crystal; space group; method; remark; energy of formation [eV/atom]; experiment
Pt₂Cu₃; P4/mmm; r²SCAN; -; -0.1; -
Ti₂Te₂P; R3̄m; rev-vdW-DF2; -; -1.0; -
Pb8S5Se3; Cm; r²SCAN; -; -0.7; -
V7Co; I4/mmm; PBEsol; -; -0.1; -
CsZnBr₃; C2/m; LDA; doubtful: it relaxed to a cell whose proportions differ from the given one's by over 8%; -1.7; -
VNi₁₂Ga₃; P4/mmm; rVV10; doubtful: it includes the strain energy of another functional's geometry; -0.3; -
Ba₃Sr₃Ta₂N₆; Pm; r²SCAN; -; -1.1; -
AgCd₂GaS₄; I4̄2m; HSE06; -; -0.7; -
CoSe2; Fd-3m; LDA; doubtful: it includes the strain energy of another functional's geometry; -0.3; CoSe2 (Pa-3): formation enthalpy -92.5 kJ/mol (298.15 K, from cell measurements at 343 to 431 K, electrochemical cell)
IrPdPtAgO₆; R3; HSE06; -; -0.2; -
Mg₄Pd₂GaAl; P6̄m2; r²SCAN+SOC; doubtful: it includes the strain energy of another functional's geometry; -0.5; -
Sc₃Ru₂Cu; P4/mmm; r²SCAN-L; doubtful: it includes the strain energy of another functional's geometry; -0.5; -